hexagonal boron nitride, antisite N on the B sublattice (N_B), at the measured lattice, charge +1, spin 1/2, about D3h symmetry, nucleus: B with 3 N at 1.44 to 1.46 Å, 5.0 Å from the atom with the most spin, mean of 6 alike by PBEsol on HSE06 geometries => isotropic ¹¹B hyperfine coupling a -0.37 MHz, axial ¹¹B hyperfine coupling b (A∥ = a + 2b) 0.17 MHz, quadrupole coupling eQVzz/h of ¹¹B 3.41 MHz, net spin on the atom (in its Voronoi cell) 0.000 electrons